DFT results

| compound | space group | functional | result |
|---|---|---|---|
| CaFeO<sub>2</sub>Cl | C2/m | r2SCAN+U | field gradient Vzz (Ca) 2.64 ×10²¹ V/m²; field gradient's asymmetry (Ca) 0.34; quadrupole coupling size (Ca) 2.61 MHz; highest NQR line (Ca) 0.553 MHz; field gradient Vzz (Fe) 4.94 ×10²¹ V/m²; field gradient's asymmetry (Fe) 0.81 |
| MnPd<sub>3</sub>O<sub>8</sub> | R-3m | r2SCAN shifted to the HSE06 gap | onset of direct absorption at 1 per μm 3.17 eV; calculated onset above band gap 0.06 eV; onset of direct absorption at 10 per μm 3.31 eV; direct absorption at 589 nm 0.00 per μm; efficiency of an ideal solar cell 0.5 μm thick by direct absorption 3.0 % |
| La<sub>6</sub>Ti<sub>3</sub>S<sub>14</sub> | P3 | r2SCAN shifted to the HSE06 gap | refractive index at long wavelengths 2.79; electronic permittivity 7.77; refractive index at 589 nm 2.59; birefringence at long wavelengths 0.137; birefringence at 589 nm 0.175; onset of direct absorption at 1 per μm 1.10 eV |
| V13Fe3 | Amm2 | DFT (r2SCAN) | mean Bader basin volume (V) 12.0 Å³; mean Bader basin volume (Fe) 15.6 Å³ |